Calculations on the gas-phase oxidative addition RuH2(PF3)3 + Si2H6 → RuH2(SiH3)2(PF3)3 with transition-state theory with Eckart tunneling on ωB97M-V//ωB97X-D3(BJ) (remark: this method missed its lab check on rates; overstated, as the saddle lies below the reactants; may be far slower at low pressure) yield a log10 of the reaction probability per collision (100 °C, high-pressure limit) of -3.3, a log10 of the reaction probability per collision (200 °C, high-pressure limit) of -3.9, a log10 of the reaction probability per collision (300 °C, high-pressure limit) of -4.3 and a log10 of the reaction probability per collision (400 °C, high-pressure limit) of -4.5.
Calculations on the gas-phase oxidative addition Ir(CH2CHCH2)(CO)2 + CH4 → IrH(CH2CHCH2)(CH3)(CO)2 with transition-state theory with Eckart tunneling on ωB97M-V//ωB97X-D3(BJ) (remark: this method missed its lab check on rates; may be far slower at low pressure) yield a log10 of the reaction probability per collision (100 °C, high-pressure limit) of -21.9, a log10 of the reaction probability per collision (200 °C, high-pressure limit) of -18.1, a log10 of the reaction probability per collision (300 °C, high-pressure limit) of -15.6 and a log10 of the reaction probability per collision (400 °C, high-pressure limit) of -13.8.
With transition-state theory with Eckart tunneling on ωB97M-V//ωB97X-D3(BJ), we obtain for the protolytic elimination of HCl from ReCl<sub>5</sub> + N<sub>2</sub>H<sub>4</sub> to form Re(NH<sub>2</sub>NH)Cl<sub>4</sub> in the gas phase (remark: this method missed its lab check on rates; overstated, as the saddle lies below the reactants; strong spin-orbit coupling is left out) a log10 of the reaction probability per collision (100 °C, high-pressure limit) of 0.0, a log10 of the reaction probability per collision (200 °C, high-pressure limit) of -0.5, a log10 of the reaction probability per collision (300 °C, high-pressure limit) of -1.2 and a log10 of the reaction probability per collision (400 °C, high-pressure limit) of -1.7.
Calculations on the gas-phase protolysis RuCp2 + CH3SH → Ru(CH3S)Cp + CpH with transition-state theory with Eckart tunneling on ωB97M-V//ωB97X-D3(BJ) (remark: this method missed its lab check on rates; part of the path wasn't followed, so the barrier may be higher) yield a log10 of the reaction probability per collision (100 °C, high-pressure limit) of -29.7, a log10 of the reaction probability per collision (200 °C, high-pressure limit) of -24.3, a log10 of the reaction probability per collision (300 °C, high-pressure limit) of -20.7 and a log10 of the reaction probability per collision (400 °C, high-pressure limit) of -18.2.
With transition-state theory with Eckart tunneling on ωB97M-V//ωB97X-D3(BJ), we obtain for the exchange reaction SiHCl(CH<sub>3</sub>)<sub>2</sub>(g) + SiH<sub>4</sub>(g) → SiH<sub>2</sub>ClCH<sub>3</sub>(g) + SiH<sub>3</sub>CH<sub>3</sub>(g) (remark: not checked against measurements) a log10 of the reaction probability per collision (100 °C, high-pressure limit) of -43.3, a log10 of the reaction probability per collision (200 °C, high-pressure limit) of -35.2, a log10 of the reaction probability per collision (300 °C, high-pressure limit) of -29.9 and a log10 of the reaction probability per collision (400 °C, high-pressure limit) of -26.2.
With transition-state theory with Eckart tunneling on ωB97M-V//ωB97X-D3(BJ) (ωB97X-V for some structures), we obtain for the exchange reaction RuOF<sub>4</sub>(g) + Zn(C<sub>2</sub>H<sub>5</sub>)<sub>2</sub>(g) → RuO(C<sub>2</sub>H<sub>5</sub>)F<sub>3</sub>(g) + Zn(C<sub>2</sub>H<sub>5</sub>)F(g) (remark: not checked against measurements; a lower saddle may exist; overstated, as the saddle lies below the reactants) a log10 of the reaction probability per collision (100 °C, high-pressure limit) of -4.0, a log10 of the reaction probability per collision (200 °C, high-pressure limit) of -4.3, a log10 of the reaction probability per collision (300 °C, high-pressure limit) of -4.5 and a log10 of the reaction probability per collision (400 °C, high-pressure limit) of -4.7.
With transition-state theory with Eckart tunneling on ωB97M-V//ωB97X-D3(BJ), we obtain for gas-phase silyl group transfer between TaBr<sub>5</sub> and Si<sub>2</sub>Cl<sub>6</sub> producing Ta(SiCl<sub>3</sub>)Br<sub>4</sub> and SiBrCl<sub>3</sub> (remark: not checked against measurements) a log10 of the reaction probability per collision (100 °C, high-pressure limit) of -31.5, a log10 of the reaction probability per collision (200 °C, high-pressure limit) of -26.2, a log10 of the reaction probability per collision (300 °C, high-pressure limit) of -22.8 and a log10 of the reaction probability per collision (400 °C, high-pressure limit) of -20.4.
With transition-state theory with Eckart tunneling on ωB97M-V//ωB97X-D3(BJ), we obtain for the protolytic elimination of HCl from MoO(OH)Cl<sub>3</sub> + H<sub>2</sub>O to form MoO(OH)<sub>2</sub>Cl<sub>2</sub> in the gas phase (remark: this method missed its lab check on rates) a log10 of the reaction probability per collision (100 °C, high-pressure limit) of -5.3, a log10 of the reaction probability per collision (200 °C, high-pressure limit) of -5.2, a log10 of the reaction probability per collision (300 °C, high-pressure limit) of -5.2 and a log10 of the reaction probability per collision (400 °C, high-pressure limit) of -5.1.
With transition-state theory with Eckart tunneling on ωB97M-V//ωB97X-D3(BJ), we obtain for the gas-phase oxidative addition WCp2 + HBr → WHCp2Br (remark: this method missed its lab check on rates; needs a change of spin, so may be far slower; may be far slower at low pressure; a path in another spin may be far faster; strong spin-orbit coupling is left out) a log10 of the reaction probability per collision (100 °C, singlet path, high-pressure limit) of -8.2, a log10 of the reaction probability per collision (200 °C, singlet path, high-pressure limit) of -7.4, a log10 of the reaction probability per collision (300 °C, singlet path, high-pressure limit) of -6.8 and a log10 of the reaction probability per collision (400 °C, singlet path, high-pressure limit) of -6.4.
With transition-state theory with Eckart tunneling on ωB97M-V//ωB97X-D3(BJ), we obtain for the gas-phase protolysis W(CH3)6 + CH3OH → W(CH3O)(CH3)5 + CH4 (remark: this method missed its lab check on rates) a log10 of the reaction probability per collision (100 °C, high-pressure limit) of -11.9, a log10 of the reaction probability per collision (200 °C, high-pressure limit) of -10.8, a log10 of the reaction probability per collision (300 °C, high-pressure limit) of -10.0 and a log10 of the reaction probability per collision (400 °C, high-pressure limit) of -9.4.
Calculations on the protolytic elimination of CH<sub>3</sub>CHCH<sub>2</sub> from Co(CH<sub>2</sub>CHCH<sub>2</sub>)(CO)<sub>3</sub> + HI to form CoI(CO)<sub>3</sub> in the gas phase with transition-state theory with Eckart tunneling on ωB97M-V//ωB97X-D3(BJ) (remark: this method missed its lab check on rates; needs a change of spin, so may be far slower; a path in another spin may be far faster) yield a log10 of the reaction probability per collision (100 °C, singlet path, high-pressure limit) of -14.0, a log10 of the reaction probability per collision (200 °C, singlet path, high-pressure limit) of -11.9, a log10 of the reaction probability per collision (300 °C, singlet path, high-pressure limit) of -10.5 and a log10 of the reaction probability per collision (400 °C, singlet path, high-pressure limit) of -9.5.
With transition-state theory with Eckart tunneling on ωB97M-V//ωB97X-D3(BJ), we obtain for the gas-phase abstraction Pt(MeCp)(CH3)3 + CF3 → Pt(cyclo[C(CH2)CHCHCHCH])(CH3)3 + CHF3 (remark: not checked against measurements) a log10 of the reaction probability per collision (100 °C, high-pressure limit) of -8.0, a log10 of the reaction probability per collision (200 °C, high-pressure limit) of -7.5, a log10 of the reaction probability per collision (300 °C, high-pressure limit) of -7.1 and a log10 of the reaction probability per collision (400 °C, high-pressure limit) of -6.8.
Calculations on the gas-phase ligand exchange WBr5 + BCl3 → WBr4Cl + BBrCl2 with transition-state theory with Eckart tunneling on ωB97M-V//ωB97X-D3(BJ) (remark: not checked against measurements; strong spin-orbit coupling is left out) yield a log10 of the reaction probability per collision (100 °C, high-pressure limit) of -8.4, a log10 of the reaction probability per collision (200 °C, high-pressure limit) of -7.9, a log10 of the reaction probability per collision (300 °C, high-pressure limit) of -7.6 and a log10 of the reaction probability per collision (400 °C, high-pressure limit) of -7.4.
With transition-state theory with Eckart tunneling on ωB97M-V//ωB97X-D3(BJ), we obtain for the exchange reaction WH<sub>2</sub>(O)F<sub>2</sub>(g) + BH<sub>3</sub>(g) → WH<sub>3</sub>(O)F(g) + BH<sub>2</sub>F(g) (remark: not checked against measurements; in ωB97M-V at 300 °C it's limited by collisions, so only an upper bound; overstated, as the saddle lies below the reactants) a log10 of the reaction probability per collision (100 °C, high-pressure limit) of 0.0, a log10 of the reaction probability per collision (200 °C, high-pressure limit) of 0.0, a log10 of the reaction probability per collision (300 °C, high-pressure limit) of 0.0 and a log10 of the reaction probability per collision (400 °C, high-pressure limit) of 0.0.
Calculations on the protolytic elimination of HCl from Nb(CH<sub>3</sub>)<sub>3</sub>Cl<sub>2</sub> + CH<sub>3</sub>OH to form Nb(CH<sub>3</sub>O)(CH<sub>3</sub>)<sub>3</sub>Cl in the gas phase with transition-state theory with Eckart tunneling on ωB97M-V//ωB97X-D3(BJ) (remark: this method missed its lab check on rates) yield a log10 of the reaction probability per collision (100 °C, high-pressure limit) of -8.0, a log10 of the reaction probability per collision (200 °C, high-pressure limit) of -7.3, a log10 of the reaction probability per collision (300 °C, high-pressure limit) of -6.9 and a log10 of the reaction probability per collision (400 °C, high-pressure limit) of -6.5.
With transition-state theory with Eckart tunneling on ωB97M-V//ωB97X-D3(BJ), we obtain for the protolytic elimination of CH<sub>4</sub> from Pt(CH<sub>3</sub>)(NH<sub>2</sub>)(CO)<sub>2</sub> + NH<sub>3</sub> to form Pt(NH<sub>2</sub>)<sub>2</sub>(CO)<sub>2</sub> in the gas phase (remark: this method missed its lab check on rates) a log10 of the reaction probability per collision (100 °C, high-pressure limit) of -33.7, a log10 of the reaction probability per collision (200 °C, high-pressure limit) of -27.7, a log10 of the reaction probability per collision (300 °C, high-pressure limit) of -23.7 and a log10 of the reaction probability per collision (400 °C, high-pressure limit) of -20.8.